At the PBEsol level, Co_3 cluster on monolayer WS$_2$ (non-reacted adsorption configuration) (remark: the same calculation in r2SCAN+rVV10 missed its lab check; rests on an intact structure that is metastable against reacting with the surface) shows an energy of the heaped or upright form less the flat-lying form of 0.78 eV.
According to RPBE, adsorbed Mn cluster of size n = 6 on W(110) (non-reacted adsorption configuration) (remark: the same calculation in r2SCAN+rVV10 missed its lab check) has an energy of the heaped or upright form less the flat-lying form of 1.23 eV.
At the PBEsol level, Zn_5 cluster on Si(111):H with each top-layer Si atom bonded to one H (non-reacted adsorption configuration) (remark: the same calculation in r2SCAN+rVV10 missed its lab check; the flat form isn't level) shows an energy of the heaped or upright form less the flat-lying form of -0.05 eV.
According to RPBE, a 3-atom Ir cluster on TiN(111), with a full layer of O in the places of the next N, and H on one O in three (non-reacted adsorption configuration) (remark: the same calculation in r2SCAN+rVV10 missed its lab check; rests on an intact structure that is metastable against reacting with the surface; an idealized termination) has an energy of the heaped or upright form less the flat-lying form of -0.92 eV.
According to PBEsol, Au_3 on clean β-Mo$_2$N(001) (non-reacted adsorption configuration) (remark: the same calculation in r2SCAN+rVV10 missed its lab check; the flat form isn't level) has an energy of the heaped or upright form less the flat-lying form of 3.15 eV.
According to r²SCAN+rVV10, a 6-atom Ru cluster on Ru(0001) (unreacted with the surface) (remark: this method missed its lab check) has an energy of the heaped or upright form less the flat-lying form of 1.64 eV.
At the PBEsol level, W_2 on α-Al$_2$O$_3$(0001) with 15.3 μ-OH per nm² (hydroxylated surface) (non-reacted adsorption configuration) (remark: the same calculation in r2SCAN+rVV10 missed its lab check; may include a change of the surface itself; rests on an intact structure that is metastable against reacting with the surface; the flat form isn't level) shows an energy of the heaped or upright form less the flat-lying form of -0.07 eV.
At the PBEsol level, a cluster of 5 Au atoms on adsorbate-free Ge(100) in the p(2×2) buckled-dimer reconstruction (non-reacted adsorption configuration) (remark: the same calculation in r2SCAN+rVV10 missed its lab check; may include a change of the surface itself; rests on an intact structure that is metastable against reacting with the surface) shows an energy of the heaped or upright form less the flat-lying form of 0.69 eV.
According to RPBE, a 4-atom Au cluster on bare TiC(100) (unreacted with the surface) (remark: the same calculation in r2SCAN+rVV10 missed its lab check) has an energy of the heaped or upright form less the flat-lying form of -0.84 eV.
At the rev-vdW-DF2 level, an adsorbed Ag4 cluster on otherwise adsorbate-free wurtzite ZnO(10$\bar{1}$0) (non-reacted adsorption configuration) (remark: the same calculation in r2SCAN+rVV10 missed its lab check) shows an energy of the heaped or upright form less the flat-lying form of 0.42 eV.
According to PBEsol, a 5-atom Ru cluster on monolayer MoS2 (unreacted with the surface) (remark: the same calculation in r2SCAN+rVV10 missed its lab check) has an energy of the heaped or upright form less the flat-lying form of -0.78 eV.
At the rev-vdW-DF2 level, a cluster of 5 Cu atoms on the clean rutile TiO$_2$(110) surface (non-reacted adsorption configuration) (remark: the same calculation in r2SCAN+rVV10 missed its lab check; depends on the slab's thickness) shows an energy of the heaped or upright form less the flat-lying form of 0.58 eV.
According to rev-vdW-DF2, Mn_2/α-cristobalite SiO$_2$(101) with 4.9 single Si–OH groups per nm² (non-reacted adsorption configuration) (remark: the same calculation in r2SCAN+rVV10 missed its lab check; the heaped form may be barely stable, or a saddle; its magnetic state differs between methods) has an energy of the heaped or upright form less the flat-lying form of 0.20 eV.
According to r²SCAN+rVV10, adsorbed Ti cluster of size n = 6 on Al(111) (non-reacted adsorption configuration) (remark: this method missed its lab check; a larger cell may hold a lower, longer shape; rests on an intact structure that is metastable against reacting with the surface; the program warned about an electronic state) has an energy of the heaped or upright form less the flat-lying form of 0.32 eV.
At the rev-vdW-DF2 level, W_6 cluster on monolayer MoSe$_2$ (non-reacted adsorption configuration) (remark: the same calculation in r2SCAN+rVV10 missed its lab check) shows an energy of the heaped or upright form less the flat-lying form of -2.78 eV.
At the r²SCAN+rVV10 level, In_4 cluster on monolayer WSe$_2$ (non-reacted adsorption configuration) (remark: this method missed its lab check) shows an energy of the heaped or upright form less the flat-lying form of 0.72 eV.
According to r²SCAN+rVV10, adsorbed Al cluster of size n = 5 on Pt(111) (non-reacted adsorption configuration) (remark: this method missed its lab check; the program warned about an electronic state) has an energy of the heaped or upright form less the flat-lying form of 1.81 eV.
At the r²SCAN+rVV10 level, 5-atom iridium cluster on the (111) surface of iridium (non-reacted adsorption configuration) (remark: this method missed its lab check; the program warned about an electronic state) shows an energy of the heaped or upright form less the flat-lying form of 0.75 eV.
At the PBEsol level, Mo_5 on clean GaN(10$\bar{1}$0) (non-reacted adsorption configuration) (remark: the same calculation in r2SCAN+rVV10 missed its lab check) shows an energy of the heaped or upright form less the flat-lying form of 0.65 eV.
At the HSE06+D3(BJ)//r²SCAN+rVV10 level, a 6-atom Mo cluster on hydroxylated monoclinic HfO2(-111), with 2.3 terminal OH and 2.3 bridging OH per nm² (non-reacted adsorption configuration) (remark: the same calculation in r2SCAN+rVV10 missed its lab check; rests on an intact structure that is metastable against reacting with the surface; the program warned about an electronic state; the flat form isn't level) shows an energy of the heaped or upright form less the flat-lying form of -1.86 eV.
At the r²SCAN+rVV10 level, Ta_6 on clean MgO(100) (non-reacted adsorption configuration) (remark: this method missed its lab check; the flat form isn't level) shows an energy of the heaped or upright form less the flat-lying form of -1.91 eV.
According to PBEsol, Mo_3 on 2D hexagonal BN (monolayer) (non-reacted adsorption configuration) (remark: the same calculation in r2SCAN+rVV10 missed its lab check) has an energy of the heaped or upright form less the flat-lying form of 0.52 eV.
At the r²SCAN+rVV10 level, a 5-atom Pd cluster on Co(0001) (unreacted with the surface) (remark: this method missed its lab check; a larger cell may hold a lower, longer shape) shows an energy of the heaped or upright form less the flat-lying form of 1.23 eV.
At the r²SCAN+rVV10 level, a 3-atom Mo cluster on monolayer 1T-PtSe2 (unreacted with the surface) (remark: this method missed its lab check; rests on an intact structure that is metastable against reacting with the surface; a lower structure may have been missed; the flat form isn't level) shows an energy of the heaped or upright form less the flat-lying form of 0.61 eV.